{"formula": "tetragonal IrMoZn2", "sg": "P4mm, tetragonal", "xc": "r²SCAN", "n(Mo 4d) per atom summed over filled states": 5.5, "occupied Mo 4d band centre relative to EF [eV]": -2.57, "n(Ir 5d) per atom summed over filled states": 8.1, "occupied Ir 5d band centre relative to EF [eV]": -3.32, "n(Zn 3d) per atom summed over filled states": 10, "occupied Zn 3d band centre relative to EF [eV]": -7.58}
{"formula": "hexagonal As2GaHf6", "sg": "P-62m, hexagonal", "xc": "r²SCAN", "n(As 4s) per atom summed over filled states": 1.5, "occupied As 4s band centre relative to EF [eV]": -12.18, "n(As 4p) per atom summed over filled states": 3.7, "occupied As 4p band centre relative to EF [eV]": -4.32}
{"formula": "monoclinic GaPRh2", "sg": "P21/c, monoclinic", "xc": "r²SCAN", "n(P 3p) per atom summed over filled states": 3.3, "occupied P 3p band centre relative to EF [eV]": -5.08}
{"formula": "trigonal AsCuSn", "sg": "P3m1, trigonal", "xc": "r²SCAN", "n(Cu 3d) per atom summed over filled states": 9.7, "occupied Cu 3d band centre relative to EF [eV]": -3.55, "n(Sn 5s) per atom summed over filled states": 1.8, "occupied Sn 5s band centre relative to EF [eV]": -6.38, "n(Sn 5p) per atom summed over filled states": 2.1, "occupied Sn 5p band centre relative to EF [eV]": -3.45}
{"formula": "Li3CoGa3O8", "sg": "R-3m", "xc": "r2SCAN+U", "n(Co 3d) per atom summed over filled states": 6.9, "barycentre of the filled part of the Co 3d band referenced to the valence band edge Ev [eV]": -3.26, "n(Ga 4s) per atom summed over filled states": 0.5, "barycentre of the filled part of the Ga 4s band referenced to the valence band edge Ev [eV]": -5.39, "n(Ga 4p) per atom summed over filled states": 0.7, "barycentre of the filled part of the Ga 4p band referenced to the valence band edge Ev [eV]": -3.58}
{"formula": "hexagonal Ca3CuGa3Ge2", "sg": "P-62m, hexagonal", "xc": "r²SCAN", "n(Cu 3d) per atom summed over filled states": 9.7, "occupied Cu 3d band centre relative to EF [eV]": -3.25, "n(Ga 4s) per atom summed over filled states": 1.3, "occupied Ga 4s band centre relative to EF [eV]": -6.21, "n(Ga 4p) per atom summed over filled states": 2.5, "occupied Ga 4p band centre relative to EF [eV]": -3.02}
{"formula": "tetragonal NbSnV", "sg": "I4mm, tetragonal", "xc": "r²SCAN", "n(Sn 5p) per atom summed over filled states": 2.8, "occupied Sn 5p band centre relative to EF [eV]": -3.53}
{"formula": "cubic Mn2RhSi", "sg": "F-43m, cubic", "xc": "r²SCAN", "n(Mn 3d) per atom summed over filled states": 5.7, "occupied Mn 3d band centre relative to EF [eV]": -3.05, "n(Rh 4d) per atom summed over filled states": 8.5, "occupied Rh 4d band centre relative to EF [eV]": -3.38, "n(Si 3p) per atom summed over filled states": 3.3, "occupied Si 3p band centre relative to EF [eV]": -4.39}
{"formula": "hexagonal FeNiP", "sg": "P-62m, hexagonal", "xc": "r²SCAN", "n(Fe 3d) per atom summed over filled states": 6.9, "occupied Fe 3d band centre relative to EF [eV]": -2.63, "n(Ni 3d) per atom summed over filled states": 8.8, "occupied Ni 3d band centre relative to EF [eV]": -2.26, "n(P 3p) per atom summed over filled states": 3.8, "occupied P 3p band centre relative to EF [eV]": -5.74}
{"formula": "monoclinic Al2Ge2La3", "sg": "C2/m, monoclinic", "xc": "r²SCAN", "n(Ge 4s) per atom summed over filled states": 1.3, "occupied Ge 4s band centre relative to EF [eV]": -8.10, "n(Ge 4p) per atom summed over filled states": 2.9, "occupied Ge 4p band centre relative to EF [eV]": -1.79}
{"formula": "rhombohedral Al4AuCoNi2", "sg": "R-3m, rhombohedral", "xc": "r²SCAN", "n(Al 3p) per atom summed over filled states": 2.4, "occupied Al 3p band centre relative to EF [eV]": -4.74}
{"formula": "tetragonal FrInPb", "sg": "P4/nmm, tetragonal", "xc": "r²SCAN", "n(Pb 6p) per atom summed over filled states": 2.9, "occupied Pb 6p band centre relative to EF [eV]": -1.83}
{"formula": "orthorhombic BaCrN2", "sg": "Cmce, orthorhombic", "xc": "r²SCAN", "n(Ba 5p) per atom summed over filled states": 5.9, "occupied Ba 5p band centre relative to EF [eV]": -13.87, "n(Cr 3d) per atom summed over filled states": 4.4, "occupied Cr 3d band centre relative to EF [eV]": -3.66, "n(N 2p) per atom summed over filled states": 4.2, "occupied N 2p band centre relative to EF [eV]": -4.29}
{"formula": "tetragonal LaSc2Zn", "sg": "P4/mmm, tetragonal", "xc": "r²SCAN", "n(Zn 3d) per atom summed over filled states": 9.9, "occupied Zn 3d band centre relative to EF [eV]": -7.16}
{"formula": "Ba3InTi2O9", "sg": "P-3m1", "xc": "r²SCAN", "n(Ba 5p) per atom summed over filled states": 5.9, "occupied Ba 5p band centre relative to EF [eV]": -10.23, "n(In 5s) per atom summed over filled states": 0.5, "occupied In 5s band centre relative to EF [eV]": -5.27, "n(In 5p) per atom summed over filled states": 0.7, "occupied In 5p band centre relative to EF [eV]": -3.38}
{"formula": "orthorhombic Cu2Ga2LaPt", "sg": "Cmmm, orthorhombic", "xc": "r²SCAN", "n(Cu 3d) per atom summed over filled states": 9.7, "occupied Cu 3d band centre relative to EF [eV]": -3.33, "n(Ga 4s) per atom summed over filled states": 1.2, "occupied Ga 4s band centre relative to EF [eV]": -7.08, "n(Ga 4p) per atom summed over filled states": 2.3, "occupied Ga 4p band centre relative to EF [eV]": -3.49}
{"formula": "Sr6As3P", "sg": "P21/c", "xc": "r2SCAN+rVV10", "n(As 4s) per atom summed over filled states": 1.8, "barycentre of the filled part of the As 4s band referenced to the valence band edge Ev [eV]": -8.85, "n(As 4p) per atom summed over filled states": 4.9, "barycentre of the filled part of the As 4p band referenced to the valence band edge Ev [eV]": -0.75, "n(P 3p) per atom summed over filled states": 5.0, "barycentre of the filled part of the P 3p band referenced to the valence band edge Ev [eV]": -0.90}
{"formula": "tetragonal HfNi2Zr3", "sg": "P4mm, tetragonal", "xc": "r²SCAN", "n(Hf 5d) per atom summed over filled states": 3.1, "occupied Hf 5d band centre relative to EF [eV]": -1.89, "n(Zr 4d) per atom summed over filled states": 3.2, "occupied Zr 4d band centre relative to EF [eV]": -1.73, "n(Ni 3d) per atom summed over filled states": 8.8, "occupied Ni 3d band centre relative to EF [eV]": -2.23}
{"formula": "orthorhombic Ra2Sb2Zn", "sg": "Ibam, orthorhombic", "xc": "r2SCAN+rVV10", "n(Zn 3d) per atom summed over filled states": 10, "barycentre of the filled part of the Zn 3d band referenced to the valence band edge Ev [eV]": -7.12, "n(Sb 5s) per atom summed over filled states": 1.8, "barycentre of the filled part of the Sb 5s band referenced to the valence band edge Ev [eV]": -8.44, "n(Sb 5p) per atom summed over filled states": 4.8, "barycentre of the filled part of the Sb 5p band referenced to the valence band edge Ev [eV]": -1.49}
{"formula": "CsCaInO3", "sg": "Cmcm", "xc": "r²SCAN", "n(Cs 5p) per atom summed over filled states": 5.9, "barycentre of the filled part of the Cs 5p band referenced to the valence band edge Ev [eV]": -7.36, "n(In 5s) per atom summed over filled states": 0.6, "barycentre of the filled part of the In 5s band referenced to the valence band edge Ev [eV]": -4.47, "n(In 5p) per atom summed over filled states": 0.8, "barycentre of the filled part of the In 5p band referenced to the valence band edge Ev [eV]": -2.66}
{"formula": "rhombohedral Al2Ba3Mg7", "sg": "R-3m, rhombohedral", "xc": "r²SCAN", "n(Ba 5p) per atom summed over filled states": 6.0, "occupied Ba 5p band centre relative to EF [eV]": -13.95, "n(Al 3p) per atom summed over filled states": 3.2, "occupied Al 3p band centre relative to EF [eV]": -1.89}
{"formula": "tetragonal Ge4La2PdZn3", "sg": "P-4m2, tetragonal", "xc": "r²SCAN", "n(Zn 3d) per atom summed over filled states": 9.9, "occupied Zn 3d band centre relative to EF [eV]": -7.94, "n(Ge 4s) per atom summed over filled states": 1.5, "occupied Ge 4s band centre relative to EF [eV]": -8.79, "n(Ge 4p) per atom summed over filled states": 3.2, "occupied Ge 4p band centre relative to EF [eV]": -3.18}
{"formula": "monoclinic AgAlCl5", "sg": "C2/c, monoclinic", "xc": "r2SCAN+rVV10", "n(Ag 4d) per atom summed over filled states": 9.5, "barycentre of the filled part of the Ag 4d band referenced to the valence band edge Ev [eV]": -3.15, "n(Al 3p) per atom summed over filled states": 1.4, "n(Cl 3p) per atom summed over filled states": 5.4, "barycentre of the filled part of the Cl 3p band referenced to the valence band edge Ev [eV]": -2.19}
{"formula": "monoclinic C2OZr4", "sg": "C2/m, monoclinic", "xc": "r²SCAN", "n(Zr 4d) per atom summed over filled states": 2.8, "occupied Zr 4d band centre relative to EF [eV]": -2.87, "n(C 2p) per atom summed over filled states": 3.2, "occupied C 2p band centre relative to EF [eV]": -3.40, "n(O 2p) per atom summed over filled states": 4.9, "occupied O 2p band centre relative to EF [eV]": -6.53}
{"formula": "tetragonal Au8CaZn4", "sg": "I4/mmm, tetragonal", "xc": "r²SCAN", "n(Au 5d) per atom summed over filled states": 9.8, "occupied Au 5d band centre relative to EF [eV]": -4.73, "n(Zn 3d) per atom summed over filled states": 10, "occupied Zn 3d band centre relative to EF [eV]": -7.83}
{"formula": "hexagonal MoS4Se4W3", "sg": "P-6m2, hexagonal", "xc": "r2SCAN+rVV10", "n(W 5d) per atom summed over filled states": 4.9, "barycentre of the filled part of the W 5d band referenced to the valence band edge Ev [eV]": -3.71, "n(Mo 4d) per atom summed over filled states": 5.3, "barycentre of the filled part of the Mo 4d band referenced to the valence band edge Ev [eV]": -2.97, "n(Se 4p) per atom summed over filled states": 4.2, "barycentre of the filled part of the Se 4p band referenced to the valence band edge Ev [eV]": -3.55}
{"formula": "Am3SbO3", "sg": "C2/m", "xc": "r²SCAN", "n(Am 6d) per atom summed over filled states": 1.4, "occupied Am 6d band centre relative to EF [eV]": -4.03, "n(Am 5f) per atom summed over filled states": 6.4, "occupied Am 5f band centre relative to EF [eV]": -0.83, "n(Sb 5s) per atom summed over filled states": 1.4, "occupied Sb 5s band centre relative to EF [eV]": -8.83}
{"formula": "tetragonal BrCl2K7O2", "sg": "I4/mmm, tetragonal", "xc": "r2SCAN+rVV10", "n(K 3p) per atom summed over filled states": 6.0, "barycentre of the filled part of the K 3p band referenced to the valence band edge Ev [eV]": -14.12, "n(O 2p) per atom summed over filled states": 5.4, "barycentre of the filled part of the O 2p band referenced to the valence band edge Ev [eV]": -0.55, "n(Br 4p) per atom summed over filled states": 5.7, "barycentre of the filled part of the Br 4p band referenced to the valence band edge Ev [eV]": -4.15}
{"formula": "orthorhombic AlCuFeO4", "sg": "C2221, orthorhombic", "xc": "r2SCAN+U", "n(Cu 3d) per atom summed over filled states": 9.2, "barycentre of the filled part of the Cu 3d band referenced to the valence band edge Ev [eV]": -3.49, "n(Fe 3d) per atom summed over filled states": 5.6, "barycentre of the filled part of the Fe 3d band referenced to the valence band edge Ev [eV]": -6.08, "n(Al 3p) per atom summed over filled states": 0.7, "barycentre of the filled part of the Al 3p band referenced to the valence band edge Ev [eV]": -4.27}
{"formula": "tetragonal Br2F4IrRb2", "sg": "I4/mmm, tetragonal", "xc": "r²SCAN", "n(F 2p) per atom summed over filled states": 5.6, "barycentre of the filled part of the F 2p band referenced to the valence band edge Ev [eV]": -4.62}
{"formula": "KHo(CO3)2", "sg": "C2/c", "xc": "r²SCAN", "n(K 3p) per atom summed over filled states": 6.0, "barycentre of the filled part of the K 3p band referenced to the valence band edge Ev [eV]": -11.41, "n(Ho 5d) per atom summed over filled states": 1.2, "barycentre of the filled part of the Ho 5d band referenced to the valence band edge Ev [eV]": -4.18, "n(C 2p) per atom summed over filled states": 1.4, "barycentre of the filled part of the C 2p band referenced to the valence band edge Ev [eV]": -5.96}
{"formula": "Ca2MgNi16", "sg": "R3m", "xc": "r²SCAN", "n(Ni 3d) per atom summed over filled states": 8.9, "occupied Ni 3d band centre relative to EF [eV]": -2.07}